Calculated properties

At the r2SCAN+rVV10 level, Sn2PtS3Se3 (Cm, No. 8) shows an effective mass of electrons of 0.76 m_e.